Task: estimate the r2SCAN ΔSCF on r2SCAN+rVV10 geometries result for a surface O atom (bonded to H and Si, and to Hf of the adsorbate; donating an H bond to O; level with the adsorbate-free surface's top heavy atom) beside intact adsorbed HfCl4 on α-quartz SiO2(10-10) with 7.6 vicinal ≡Si-OH per nm² (adsorbed at an areal density of 0.76/nm²) (remark: its lab check passed, but had no case like this).
Answer: BE(O 1s) relative to E_vac of the surface prior to adsorption (single-line experimental calibration) 538.79 eV, O 1s binding energy shift relative to the substrate peak 0.68 eV, initial-state term of ΔE_B(O 1s) relative to the substrate line 0.76 eV and final-state component of the O 1s CLS (referenced to the substrate line) -0.08 eV